1. copper cobalt tin sulfide (Cu2CoSnS4) (C2, No. 5): DFT (PBE) mean distance from the S site to its 4 nearest neighbours 2.343 Å
2. ordered Hf0.4Zr0.6S2 (C2/m, No. 12): DFT (PBE) mean distance from the S site to its 4 nearest neighbours 2.710 Å